Zn4SbPN6 in Cm
functional: GGA-PBEsol
bulk modulus: 163 GPa

Sc2BiAsO6 in R3m
functional: GGA-PBEsol
bulk modulus: 89 GPa

RbAu3Te2 in P-3m1
functional: LDA
remark: doubtful: it relaxed to a cell whose proportions differ from the given one's by over 8%
bulk modulus: 19 GPa

SnSb4Te7 in P-3m1
functional: rVV10
bulk modulus: 37 GPa

ScAlF6 in Fm-3m
functional: PET-MAD-S 1.6 (machine-learned potential)
bulk modulus: 109 GPa

RuPtCuAl3 in I4/mmm
functional: HSE
bulk modulus: 181 GPa

TiMoS2Te2 in P3m1
functional: HSE06+D3(BJ)
bulk modulus: 59 GPa

Sc4InGeC2 in P-6m2
functional: SevenNet-l3i5 (machine-learned potential)
bulk modulus: 92 GPa

BeCd2HgTe4 in I-42m
functional: GGA-PBEsol
bulk modulus: 45 GPa

Sc2Zr3N4 in P-3m1
functional: PET-OMAD-S (machine-learned potential)
remark: doubtful: the cell is unstable against strain in DFT
bulk modulus: 184 GPa

Ba2IrAuN in P4/mmm
functional: GGA-PBEsol
bulk modulus: 73 GPa

CsLi2As in R-3m
functional: MACE-MPA-0 (machine-learned potential)
bulk modulus: 23 GPa